crystal  symmetry  case  method  remark  result
excess Sr atom in non-crystalline AlN  -  q = +2, mean over supercells  r²SCAN  not checked against measurements; a learned potential made the glass; a lower path may be missing  activation barrier for moving 10 Å from the ground-state site 4.39 eV
BN  F-43m, cubic  knocked-on nitrogen atom, single 35.7 eV recoil along [-0.2 -1 -0.57] in a 184-atom cell at 0 K, 4-fold B coordination, launched 29° from the vector to a bonded neighbour, initial line of flight passing 0.8 Å from the B atom 1.4 Å ahead  PBEsol on r2SCAN geometries  not checked against measurements  stored energy E_stored of the displacement damage after structural relaxation 13.94 eV
dried amorphous SiO2, with strained, exposed Si and 1.4 free OH per nm²  -  reaction O-H* + SiH3(NiPr2) → O-SiH3* + HNiPr2 (first ligand exchange), 1.45 nm² cell  HSE06-D3(BJ)//r2SCAN+rVV10  not checked against measurements; a more strongly bound state lies off this path; may bind too strongly, as part of the slab is held; one patch of a glass that a learned potential made; the gas binds more strongly elsewhere, from where a barrier would be higher  E_ads before reaction (negative = bound) -0.94 eV
ZrN  Fm-3m  randomly placed Ta atoms on Zr sites, 2.9 per 100 lattice sites, or 6% of the Zr sites  GGA-PBEsol  -  typical Ta–Ta nearest-neighbor distance 4.84 Å; typical distance d(Ta–Zr) to the closest Zr atom 3.19 Å; typical distance d(Ta–N) to the closest N atom 2.22 Å; typical Zr–Zr nearest-neighbor distance 3.20 Å; typical distance d(Zr–N) to the closest N atom 2.27 Å; typical N–N nearest-neighbor distance 3.20 Å
HfZrO₄  Pc, monoclinic  Ag incorporated on the Hf sublattice, polar orthorhombic phase, Hf and Zr in alternate (001) planes, charge 0, spin 1/2, about C1 symmetry, nucleus: Zr with 7 O at 2.02 to 2.27 Å, 2.1 Å from the atom with the most spin  DD-PBE0 on HSE06 geometries  hardly checked against measurements for such a metal; the isotropic part lacks core polarization  ⁹¹Zr dipolar hyperfine term T (A∥ = a_iso + 2T) -0.33 MHz
one Hf atom on a free-standing 1H-TaS₂ sheet with an O impurity on one S site of the upper surface  -  -  rev-vdW-DF2  not checked against measurements  out-of-plane diffusion barrier across the sheet from the top side, from the landing site 3.30 eV; ΔE‡ for upward passage through the sheet, relative to the landing site on the lower face 2.84 eV
amorphous phase of In-Ga-Zn-O with 3:1:1 cation stoichiometry  -  Zn atom (neighbours O at 1.95, 2.08, 2.10 and 2.17 Å; H at 1.70 Å; nearest metal Ga at 2.82 Å; 1.7 Å from the defect) at an O vacancy with one H 2.9 Å away (charge -1; as H on metal; the missing O was bonded to 2 In, 1 Ga and 1 Zn; the metals nearest to the vacant site are In at 1.4 Å, Ga at 1.7 Å, In at 2.5 Å, Zn at 2.5 Å and In at 3.6 Å)  r²SCAN  not checked against measurements; a learned potential made the glass; metals trap two of the electrons, and in HSE06 such forms are almost never as stable as charge +1; without the cell's charged background, about 0.2 eV higher per unit of positive charge; with the core hole its sign may differ  Zn 1s binding energy shift in the initial-state approximation, relative to the Zn mean in the pristine film 0.39 eV; change in the atom's initial-state Zn 1s binding energy on introducing the defect 0.34 eV
MoP  P-6m2, hexagonal  Ag diffusion by exchange with a vacancy, substitutional on the P site, paired with V_P  optB86b-vdW on r2SCAN geometries  not checked against measurements; activation energies built on it missed their lab check  migration energy in the (001) plane 1.78 eV; upper limit on the migration energy for diffusion in all three dimensions 4.28 eV; peak energy of the highest impurity–vacancy exchange step, measured from the most strongly bound impurity–vacancy pair 1.53 eV
HI(ads) → H(ads) + I(ads) over Ru(0001) at 9.8 nm⁻² CO precoverage  -  simulation cell of 1.02 nm² in the surface plane  harmonic transition-state theory on rev-vdW-DF2  this method missed its lab check on clean surfaces' barriers; the saddle is mainly another motion than the bond's breaking  lg(k_fwd/s⁻¹) at 200 °C 12.7; lg(k_fwd/s⁻¹) at 300 °C 12.7; lg(k_fwd/s⁻¹) at 400 °C 12.8; log₁₀(k_−1/s⁻¹), reverse step, per site with θ = 1 for each reacting adsorbate, T = 300 °C -1.3
Cl_O in amorphous Ga-Zn oxide (Ga:Zn = 1:2)  -  -  HSE06 (relaxed in HSE06)  a learned potential made the glass; not checked against measurements  standard deviation over sites of the Fermi level, counted upwards from the conduction band minimum, at which the ion takes two electrons and parts into a neutral O vacancy and a distant ion (charge +1) 0.21 eV
H:Si(100)-2×1 with both atoms of every dimer singly terminated  -  reaction Si-H* + InEt3 → Si-InEt2* + C2H6 (ligand exchange on a hydrogen-ended surface), periodic cell with a 1.18 nm² cross section  RPBE//r2SCAN+rVV10  not checked against measurements  intrinsic activation energy (adsorbed state to transition state) 1.12 eV; ΔE_TS (vs. separated reactants) 1.55 eV; backward activation energy from the adsorbed product complex 2.04 eV; overall barrier E_b (biggest climb from any state to a downstream state, up to and including desorption) 1.55 eV
indium gallium oxide (amorphous, 1 In per 1 Ga)  -  O atom (bonded to 1 In and 2 Ga; 2.88 Å from the defect) at an O vacancy holding two H (charge +2; as one H on metal and a hydroxyl; the missing O was bonded to 2 In and 1 Ga; nearest metals Ga at 1.8 Å, In at 2.3 Å, In at 2.9 Å, In at 3.7 Å and Ga at 3.7 Å)  r²SCAN  not checked against measurements; a learned potential made the glass; without the cell's charged background, about 0.2 eV higher per unit of positive charge; with the core hole its sign may differ  O 1s binding energy shift in the initial-state approximation, relative to the O mean in the pristine film 0.55 eV; change in the atom's initial-state O 1s binding energy on introducing the defect 0.11 eV
second transition state in the aqueous cleavage of the Si-O bond of Si(CH2Cl)(CH3)2-OSiH3 (a cluster model of a silylated oxide or low-k film) by HF  -  3 further explicit waters, etchant at 1 mol/L, associative path; at this point: Si-O breaks and 2 H transfers  B3LYP-D4/C-PCM  -  silicon–oxygen separation along the bond to the leaving group 1.838 Å; abs(ν_imag) 584 cm^-1
Ni₃Si  Pm-3m, cubic  Sn diffusion by exchange with a vacancy, from substitutional Sn on the Ni sublattice plus an Ni vacancy, the most stable pair having Sn on an Si site  RPBE on r2SCAN geometries  the same calculation in r2SCAN missed its lab check; an upper bound  diffusion activation energy at constant vacancy concentration 0.53 eV
hydrogen interstitial close to the amorphous Al₂O₃/amorphous SiO₂ interface  -  z = 4.7 Å into a-SiO₂ (z = 0 at interface 1), nearest bonded atoms 1 O at q = +1 and 1 Si at q = -1  HSE  one site in one model; includes a wider rearrangement of the stack; not converged with the cell's size; this method missed its lab check; includes rebonding  ΔQ = (Σ m_i ΔR_i²)^½ between charge states +1 and -1 14.8 amu^½ Å
gallium zinc oxide (amorphous, 5 Ga per 1 Zn)  -  O atom (bonded to 2 Ga and 1 Zn; 3.38 Å from the defect) at an O vacancy (charge +2; the missing O was bonded to 2 Ga and 1 Zn; nearest metals Ga at 1.6 Å, Ga at 2.4 Å, Zn at 2.8 Å, Ga at 3.4 Å and Ga at 3.6 Å)  HSE06 on r2SCAN geometries  such values missed their lab check; a learned potential made the glass  oxygen-17 quadrupolar coupling C_Q 4.71 MHz